{"compound": "NpMn2Si2", "space_group": "I4/mmm", "method": "DFT-r2SCAN", "ΔH_f [eV atom⁻¹]": -0.57}
{"compound": "rhombohedral Sc2Mn3Fe", "space_group": "R-3m", "method": "DFT-r2SCAN", "ΔH_f [eV atom⁻¹]": -0.07}
{"compound": "EuGa2", "space_group": "P6/mmm", "method": "DFT-PBE", "ΔH_f [eV atom⁻¹]": -0.56}
{"compound": "tetragonal CaZrNi2Sb2", "space_group": "P-4m2", "method": "DFT-PBE", "ΔH_f [eV atom⁻¹]": -0.68}
{"compound": "tetragonal NaCoN", "space_group": "P42/mmc", "method": "DFT-r2SCAN", "ΔH_f [eV atom⁻¹]": 0.01}
{"compound": "TlI", "space_group": "I41/a", "method": "r2SCAN+rVV10", "ΔH_f [eV atom⁻¹]": -0.69, "expt.": "TlI (Cmcm): formation enthalpy = -123.8 kJ/mol (298 K)"}
{"compound": "trigonal Mg2Pt2In", "space_group": "P-3m1", "method": "DFT-r2SCAN", "ΔH_f [eV atom⁻¹]": -0.70}
{"compound": "tetragonal ZnIn2Se4", "space_group": "I-4", "method": "r2SCANh", "ΔH_f [eV atom⁻¹]": -0.80}
{"compound": "trigonal BaCa2Br6", "space_group": "P-31m", "method": "DFT-PBE", "ΔH_f [eV atom⁻¹]": -2.11}
{"compound": "tetragonal Sr2MnMoO6", "space_group": "I4/mmm", "method": "DFT-r2SCAN", "ΔH_f [eV atom⁻¹]": -2.66}
{"compound": "wolframite-type MnMoO4", "method": "r2SCAN+rVV10", "ΔH_f [eV atom⁻¹]": -2.20, "expt.": "MnMoO4 (C2/m): formation enthalpy = -2.058 eV/atom (298 K, solution calorimetry)"}
{"compound": "orthorhombic HgAl2Te4", "space_group": "Cmce", "method": "r2SCAN+rVV10", "ΔH_f [eV atom⁻¹]": -0.41}
{"compound": "monoclinic CsCrCl4", "space_group": "C2/c", "method": "DFT-PBE", "ΔH_f [eV atom⁻¹]": -1.49}
{"compound": "Cs2TcI5", "space_group": "P4/mmm", "method": "r2SCAN+rVV10", "ΔH_f [eV atom⁻¹]": -0.97}
{"compound": "SmFeN2", "space_group": "P3121", "method": "DFT-r2SCAN", "ΔH_f [eV atom⁻¹]": -1.00}
{"compound": "tetragonal Lu4NbTl3", "space_group": "I4/mcm", "method": "DFT-r2SCAN", "ΔH_f [eV atom⁻¹]": -0.24}
{"compound": "tetragonal Ba2Ca2As2O", "space_group": "I4/mmm", "method": "DFT-r2SCAN", "ΔH_f [eV atom⁻¹]": -1.97}
{"compound": "rhombohedral Ba2CuNbO6", "space_group": "R-3m", "method": "DFT-r2SCAN", "ΔH_f [eV atom⁻¹]": -2.52}
{"compound": "orthorhombic CsLi4Cl5", "space_group": "Amm2", "method": "DFT-PBE", "ΔH_f [eV atom⁻¹]": -1.89}
{"compound": "HgPtF6", "space_group": "R-3", "method": "DFT-PBE", "ΔH_f [eV atom⁻¹]": -1.40}
{"compound": "rhombohedral BiInO3", "space_group": "R3c", "method": "r2SCANh", "ΔH_f [eV atom⁻¹]": -1.51}
{"compound": "tetragonal La2GeI2", "space_group": "P-4m2", "method": "r2SCAN+rVV10", "ΔH_f [eV atom⁻¹]": -1.14}
{"compound": "Ba3InO4F", "space_group": "P-43m", "method": "DFT-r2SCAN", "ΔH_f [eV atom⁻¹]": -2.74}
{"compound": "LaCd2", "space_group": "P6/mmm", "method": "DFT-PBE", "ΔH_f [eV atom⁻¹]": -0.38}